crystal	symmetry	functional	remark	mixing enthalpy with respect to P42/mmc LiSrN and P42/mmc LiPbN [meV atom⁻¹]
Li4Sr3PbN4	I-42m	revTPSS	doubtful: it includes the strain energy of another functional's geometry	-14.11